monoclinic LaNiAu intermetallic (C2/m) by r2SCAN -> incompressibility 87 GPa